Simulation summary

* monoclinic zirconia, C_O center, charge +2, spin 1, on the O site with 3 Zr at a mean 2.09 Å, about C1 symmetry, nucleus: Zr with 6 O at 2.03 to 2.19 Å and 1 C at 2.40 Å, 2.4 Å from the atom with the most spin: PBEsol on HSE06 geometries (remark: this charge is never the stable one; the ground state is unsure; the isotropic part is numerically unsure by about 3 MHz; the isotropic part lacks core polarization) isotropic ⁹¹Zr hyperfine coupling a 7.86 MHz